Simulation summary

| Compound | Theory | Base-10 logarithm of the forward reaction rate constant in s⁻¹ at 200 °C | Base-10 logarithm of the forward reaction rate constant in s⁻¹ at 300 °C | Base-10 logarithm of the forward reaction rate constant in s⁻¹ at 400 °C | log10 k$_b$ (s⁻¹ per site, unit coverages) at 300 °C |
|---|---|---|---|---|---|
| the reaction CH3O* → CH3* + O* on Al/Rh-terminated RhAl(110) | harmonic transition-state theory on RPBE//rev-vdW-DF2 | -1.1 | 1.4 | 3.1 | -0.8 |